DFT results

- a free-standing (111) film of 4 cation layers cut from polar orthorhombic (Pca21) Hf0.5Zr0.5O2, polar axis c, Hf and Zr in alternate planes, with 1 × (F⁻ added on the positive face and O replaced by F on the negative face) per 45 Å² cell: r2SCAN+rVV10 (remark: not checked against measurements) mean cation Bader charge QB in cation layer 1 from the positively polarised surface 2.66 e, mean cation Bader charge QB in cation layer 2 from the positively polarised surface 2.67 e, mean cation Bader charge QB in cation layer 3 from the positively polarised surface 2.68 e, mean cation Bader charge QB in cation layer 4 from the positively polarised surface 2.66 e
- unsupported 3-cation-layer ZrO2 (011) slab cleaved from the centrosymmetric orthorhombic Pbcn phase, indexed on a 5.0 × 5.6 × 5.2 Å cell, bare: r2SCAN+rVV10 (remark: not checked against measurements; the Pbcn crystal isn't quite a minimum; the film left that phase as it relaxed, and what it became depends on the search) mean Bader charge of the cations in cation layer 1, counted inward from the surface and averaged over the two faces 2.56 e, mean Bader charge of the cations in cation layer 2, counted inward from the surface and averaged over the two faces 2.64 e
- unsupported (100) slab of rutile TiO2 (space group P42/mnm) containing 6 cation layers, 2×2 cell, with 1 NH3 taken up on each face per 54 Å² cell: r2SCAN+rVV10 (remark: not checked against measurements) mean Bader charge of the cations in cation layer 1, counted inward from the surface and averaged over the two faces 2.28 e, mean Bader charge of the cations in cation layer 2, counted inward from the surface and averaged over the two faces 2.35 e, mean Bader charge of the cations in cation layer 3, counted inward from the surface and averaged over the two faces 2.36 e
- vacuum-separated HfO2 (101) slab containing 3 cation planes and constructed from the tetragonal structure (space group P42/nmc), indexed on a 3.6 × 3.6 × 5.2 Å cell, with 4 H2O taken up on each face per 45 Å² cell: r2SCAN+rVV10 (remark: not checked against measurements; it may have no barrier to the lower form; only metastable) mean Bader charge of the cations in cation layer 1, counted inward from the surface and averaged over the two faces 2.67 e, mean Bader charge of the cations in cation layer 2, counted inward from the surface and averaged over the two faces 2.68 e